[r2SCAN on HSE06 geometries] rutile titania, substitutional Ni impurity at the Ti site (NiTi), charge -2, spin 1, about D2h symmetry, nucleus: Ti with 6 O at 1.87 to 2.00 Å, 3.54 Å from the atom with the most spin, mean of 4 alike (remark: not checked against measurements): ⁴⁷Ti QCC = -22.8 MHz